DFT results

crystal; symmetry; method; result
Zn6Cr; Fm-3m; r2SCAN; "chromium 3d occupation number per atom 5.6; normalized first moment of the occupied Cr 3d projected density of states about E_F -1.79 eV; zinc 3d occupation number per atom 10; normalized first moment of the occupied Zn 3d projected density of states about E_F -7.55 eV"
YZr6Sn4; R-3m; r2SCAN; "modulus of rigidity (G) 30.9 GPa; tensile modulus 83.9 GPa; Poisson's coefficient ν 0.36; D_calc 7.13 g cm⁻³; inverse volume compressibility 96.8 GPa; universal anisotropic index 5.0"
CuIrHf2; Fm-3m; r2SCAN; N(E_F) 0.65 per eV per atom
LiMn3H2P3O12; C2/c; r²SCAN+U; net spin moment 0.00 μB/atom
C13H19NO4; P2_1; r²SCAN+rVV10; "modulus of rigidity (G) 8.3 GPa; tensile modulus 21.2 GPa; Poisson's coefficient ν 0.27; D_calc 1.43 g cm⁻³; inverse volume compressibility 14.9 GPa; universal anisotropic index 1.1"
Sr2CaYTe4; P2/m; r²SCAN+rVV10; "Drude plasma energy ħΩ_p 3.04 eV; r.m.s. Fermi speed 6.43 ×10⁵ m/s; ρλ 34.9 ×10⁻¹⁶ Ω m²; minimum plasma frequency 2.86 eV; ω_p,max 3.29 eV; figure of merit ρλ along the optimal transport axis 31.1 ×10⁻¹⁶ Ω m²"
SnAlSc4N2; P-6m2; r2SCAN; "unscreened Drude plasma frequency ħω_p 3.88 eV; lowest unscreened intraband plasma energy over electric-field directions 1.61 eV; lowest plasmon excitation energy 13.23 eV; plasmonic figure of merit −ε′/ε″ at 633 nm 0.00; solar absorptivity of the opaque material 46 %; T_vis of a 10 nm film 36 %"
Eu3Ba2Si7; P-62m; r²SCAN+U; average spin moment m_s per Eu site including the moments it induces 7.05 Bohr magnetons